- cubic Na2WS4 (Fd-3m, #227): PET-MAD-S 1.6 (machine-learned potential) V/N 24.2 Å³ per atom